formula; space group; functional; lead of the lowest order, collinear or not, over parallel spins [meV per magnetic atom]
hexagonal MnPdAs; P-62m; DFT-r2SCAN; 0.0